At the DFT-r2SCAN level, SrLu2O4 (Cmcm) shows a theoretical density of 8.39 g/cm³, an energy above the convex hull of competing phases of 33 meV per atom and a cohesive energy (E_coh) of 6.68 eV atom⁻¹.

According to r²SCAN+rVV10, AlHf2 (No. 140) has a theoretical density of 10.59 g/cm³, an energy above the convex hull of competing phases of 41 meV per atom, a cohesive energy (E_coh) of 6.01 eV atom⁻¹ and a D(EF) of 0.87 per eV per atom. In the lab, it shows a density of 10.283 g/cm³ (X-ray).

At the DFT-r2SCAN level, RbHf5Te8 (C2/m) shows a theoretical density of 7.96 g/cm³, an energy above the convex hull of competing phases of 22 meV per atom, a cohesive energy (E_coh) of 4.60 eV atom⁻¹ and a D(EF) of 0.31 per eV per atom.

According to DFT-r2SCAN, RhZr3 (No. 121) (NM calculation) has a theoretical density of 7.59 g/cm³, a cohesive energy (E_coh) of 6.07 eV atom⁻¹ and a D(EF) of 1.22 per eV per atom. Experimentally, RhZr3 (amorphous) has a density of 7.53 g/cm³ (melt-spun metallic glass, nominal composition).

At the DFT-r2SCAN level, magnesium germanium arsenide (MgGeAs2) (No. 122) shows a theoretical density of 4.16 g/cm³, an energy above the convex hull of competing phases of 8 meV per atom and a cohesive energy (E_coh) of 3.19 eV atom⁻¹.

At the DFT-r2SCAN level, V16Ti7SiO56 (No. 148) shows a theoretical density of 2.85 g/cm³, an energy above the convex hull of competing phases of 8 meV per atom and a cohesive energy (E_coh) of 6.12 eV atom⁻¹.

At the DFT-r2SCAN level, RhLaTeO6 (No. 163) shows a theoretical density of 6.26 g/cm³, an energy above the convex hull of competing phases of -45 meV per atom and a cohesive energy (E_coh) of 5.10 eV atom⁻¹.

According to DFT-r2SCAN, ScYS2 (No. 166) has a theoretical density of 4.24 g/cm³, an energy above the convex hull of competing phases of 20 meV per atom, a cohesive energy (E_coh) of 5.67 eV atom⁻¹ and a D(EF) of 0.49 per eV per atom.

At the DFT-r2SCAN level, Ag2HgSnTe3S (Cm) shows a theoretical density of 6.29 g/cm³, an energy above the convex hull of competing phases of 27 meV per atom and a cohesive energy (E_coh) of 2.59 eV atom⁻¹.

At the r²SCAN+rVV10 level, PtBi24Sb7Se48 (No. 8) shows a theoretical density of 7.02 g/cm³, an energy above the convex hull of competing phases of 49 meV per atom and a cohesive energy (E_coh) of 3.06 eV atom⁻¹.

At the DFT-r2SCAN level, CaAs2O6 (P63/mcm) shows a theoretical density of 4.57 g/cm³ and a cohesive energy (E_coh) of 4.69 eV atom⁻¹.

At the DFT-r2SCAN level, Ta2La2O7Cl2 (No. 12) shows a theoretical density of 6.94 g/cm³, an energy above the convex hull of competing phases of -7 meV per atom and a cohesive energy (E_coh) of 6.85 eV atom⁻¹.

At the r²SCAN+rVV10 level, Sr3IrZn3 (C2/m) shows a theoretical density of 5.83 g/cm³, an energy above the convex hull of competing phases of 18 meV per atom, a cohesive energy (E_coh) of 2.90 eV atom⁻¹ and a D(EF) of 0.57 per eV per atom.

At the r²SCAN+rVV10 level, TbSb3Se6 (No. 11) shows a theoretical density of 5.97 g/cm³ and an energy above the convex hull of competing phases of 11 meV per atom.

According to DFT-r2SCAN, Zn32Ta15NbO72 (P3) has a theoretical density of 7.66 g/cm³, an energy above the convex hull of competing phases of 31 meV per atom and a cohesive energy (E_coh) of 5.44 eV atom⁻¹.

According to DFT-r2SCAN, BiErO3 (No. 73) (NM calculation) has a theoretical density of 8.96 g/cm³.

According to DFT-r2SCAN, AlSc35Sb18P18 (No. 156) has a theoretical density of 4.57 g/cm³, an energy above the convex hull of competing phases of 42 meV per atom, a cohesive energy (E_coh) of 4.83 eV atom⁻¹ and a D(EF) of 0.27 per eV per atom.

According to DFT-r2SCAN, Al2SnTe (I-42d) has a theoretical density of 4.11 g/cm³, an energy above the convex hull of competing phases of 78 meV per atom and a cohesive energy (E_coh) of 3.34 eV atom⁻¹.

At the DFT-r2SCAN level, CrB2 (R-3m) shows a theoretical density of 5.26 g/cm³, an energy above the convex hull of competing phases of 13 meV per atom, a cohesive energy (E_coh) of 5.63 eV atom⁻¹ and a D(EF) of 0.33 per eV per atom. Experiment gives CrB2 (P6/mmm) a density of 5.22 g/cm³ (pycnometry).

At the DFT-r2SCAN level, Co7Ge8WTe8 (No. 1) shows a theoretical density of 8.29 g/cm³, an energy above the convex hull of competing phases of 107 meV per atom and a cohesive energy (E_coh) of 3.79 eV atom⁻¹.

According to DFT-r2SCAN, B2 MnV has a theoretical density of 6.68 g/cm³, an energy above the convex hull of competing phases of -57 meV per atom, a cohesive energy (E_coh) of 4.17 eV atom⁻¹ and a D(EF) of 0.62 per eV per atom.

At the DFT-r2SCAN level, CuTi4N2 (No. 63) shows a theoretical density of 5.60 g/cm³, an energy above the convex hull of competing phases of 0 meV per atom, a cohesive energy (E_coh) of 5.85 eV atom⁻¹ and a D(EF) of 0.49 per eV per atom.

At the DFT-r2SCAN level, InAuO2 (No. 166) shows a theoretical density of 9.67 g/cm³, an energy above the convex hull of competing phases of 22 meV per atom and a cohesive energy (E_coh) of 4.02 eV atom⁻¹.

At the r²SCAN+rVV10 level, ZnCd3S4 (No. 121) shows a theoretical density of 4.70 g/cm³, an energy above the convex hull of competing phases of 8 meV per atom and a cohesive energy (E_coh) of 3.07 eV atom⁻¹.